compound; symmetry; system; theory; remark; result
NiAs-type NiTe; P63/mmc; (10-10) surface, 10.3 Å film; LDA; -; D(E) averaged from about 0.2 eV below to about 0.2 eV above EF 0.610 states/eV per atom
(0001)-oriented CrSi2-type TaGe2 surface; -; 9.0 Å film; r2SCAN; -; D(E) averaged from about 0.2 eV below to about 0.2 eV above EF 0.784 states/eV per atom
(10-10)-oriented Nb2C surface; P-3m1, trigonal; 10.8 Å film; PBE; -; D(E) averaged from about 0.2 eV below to about 0.2 eV above EF 0.701 states/eV per atom
(001)-oriented Cu3Al2 surface; C2/m, monoclinic; 8.6 Å film; PBEsol; -; D(E) averaged from about 0.2 eV below to about 0.2 eV above EF 0.322 states/eV per atom
TiAl2; Cmmm, orthorhombic; -; revPBE; -; D(E) averaged from about 0.2 eV below to about 0.2 eV above EF 0.444 states/eV per atom
ZrV2CN2; P3m1, trigonal; -; PBE; -; D(E) averaged from about 0.2 eV below to about 0.2 eV above EF 0.619 states/eV per atom
(0001)-oriented hcp Co surface; -; 10.1 Å film; r2SCAN; -; "D(E) averaged from about 0.2 eV below to about 0.2 eV above EF 0.813 states/eV per atom; DOS spin polarization near EF -68.41 %; largest local spin magnetic moment μ_spin 1.999 Bohr magnetons"
ZrNi; -; (010)-cut slab, about 10 Å thick, with Ti for the outermost Zr; PBEsol; -; D(E) averaged from about 0.2 eV below to about 0.2 eV above EF 1.224 states/eV per atom
(0001)-oriented WCoAl surface; P3112, trigonal; 4.3 Å film; PBE; -; D(E) averaged from about 0.2 eV below to about 0.2 eV above EF 0.684 states/eV per atom
NiSi; Pmmn, orthorhombic; -; r2SCAN; -; "D(E) averaged from about 0.2 eV below to about 0.2 eV above EF 0.258 states/eV per atom; mean magnitude of the group velocity on the Fermi surface 6.063 10⁵ m/s"
(010)-oriented PtNiSi2 surface; Pmc21, orthorhombic; 17.6 Å film; r2SCAN+SOC; -; D(E) averaged from about 0.2 eV below to about 0.2 eV above EF 0.411 states/eV per atom
(010)-oriented CuAuTe surface; Cmcm, orthorhombic; 8.9 Å film; PBEsol; -; D(E) averaged from about 0.2 eV below to about 0.2 eV above EF 0.348 states/eV per atom
(0001)-oriented HfSn2 surface; P6222, hexagonal; 10.3 Å film; PBEsol; -; D(E) averaged from about 0.2 eV below to about 0.2 eV above EF 0.682 states/eV per atom
(001)-oriented Ti2NbN3 surface; I4/mmm, tetragonal; 19.2 Å film; PBE; -; D(E) averaged from about 0.2 eV below to about 0.2 eV above EF 0.438 states/eV per atom
BaSn; Cmcm, orthorhombic; -; PBE; -; D(E) averaged from about 0.2 eV below to about 0.2 eV above EF 0.404 states/eV per atom
Au3In; Pmmn; (100) surface, 7.1 Å film; r2SCAN; -; D(E) averaged from about 0.2 eV below to about 0.2 eV above EF 0.449 states/eV per atom
(10-10)-oriented Ti2VCN2 surface; P-3m1, trigonal; 5.2 Å film; PBE; doubtful; D(E) averaged from about 0.2 eV below to about 0.2 eV above EF 0.731 states/eV per atom
PdPtAsI; R3m, rhombohedral; free-standing 2D crystal, 2 layers; PBE+D3(BJ); -; D(E) averaged from about 0.2 eV below to about 0.2 eV above EF 0.412 states/eV per atom
ZrSnS2Se2; Pm, monoclinic; free-standing 2D crystal, 1 layer; LDA; -; D(E) averaged from about 0.2 eV below to about 0.2 eV above EF 0.197 states/eV per atom
(001)-oriented Hf2TiN3 surface; Immm, orthorhombic; 9.4 Å film; PBEsol; -; D(E) averaged from about 0.2 eV below to about 0.2 eV above EF 0.527 states/eV per atom
Hf2NbN3; Cmcm; (001) surface, 8.9 Å film; LDA; -; D(E) averaged from about 0.2 eV below to about 0.2 eV above EF 0.375 states/eV per atom
(001)-oriented FeB-type TiSi surface; Pnma, orthorhombic; 5.0 Å film; PBE; -; D(E) averaged from about 0.2 eV below to about 0.2 eV above EF 1.265 states/eV per atom
MgIn3; I4/mmm; (100) surface, 11.5 Å film; PBE; -; D(E) averaged from about 0.2 eV below to about 0.2 eV above EF 0.402 states/eV per atom
NiCuAl; Imm2, orthorhombic; -; r2SCAN; -; "D(E) averaged from about 0.2 eV below to about 0.2 eV above EF 0.452 states/eV per atom; mean magnitude of the group velocity on the Fermi surface 6.426 10⁵ m/s"